Simulation summary

* Si-I, substitutional indium complexed with substitutional gold, μ_tot(q = 0) = 2 μB, μ_tot(q = -1) = 1 μB: r2SCAN (remark: the spin is unsure; a lower electronic state was found; such values missed their lab check) emission bandwidth at 0 K for electron capture by a center of charge 0 0.05 eV, emission linewidth at 0 K for hole capture by the -1 charge state 0.09 eV
* amorphous In-Ga-Zn-O (In:Ga:Zn = 1:3:2), O atom (bonded to 2 Ga and 1 Zn; to 1 In, 2 Ga and 1 Zn without the defect; 2.63 Å from the defect) at an O vacancy holding one H (charge -1; as H on metal; the missing O was bonded to 2 In, 1 Ga and 1 Zn; nearest metals Ga at 1.8 Å, In at 1.9 Å, Zn at 2.6 Å, In at 3.0 Å and Ga at 3.6 Å): LAK on r²SCAN geometries (remark: such values missed their lab check; a learned potential made the glass; it may ionize in a larger cell; metals trap two of the electrons, and in HSE06 such forms are almost never as stable as charge +1) ¹⁷O quadrupolar coupling constant C_Q 2.36 MHz
* monoclinic P21/c phase of HfO2 with 50% of its cations replaced by Zr plane by plane in adjacent cation planes normal to a of the polar phase, supercell of Hf16Zr16O64, σij = 0 for all components: r²SCAN+rVV10 average clamped static dielectric constant 18.5, smallest eigenvalue of the static εr tensor at zero strain change 15.1, intermediate principal clamped static permittivity ε^S 19.4, highest principal static relative permittivity at constant strain 21.1
* Al2Au(100) slab (Fm-3m, #225), fluorite-type structure, 18.0 Å slab, relaxed in the 1×1 cell, cut between atomic planes 1.50 Å apart, with Al outermost on one side and Au on the other: r2SCAN vacuum work function (on the side cut with Al outermost) 4.33 eV, vacuum work function (on the side cut with Au outermost) 4.33 eV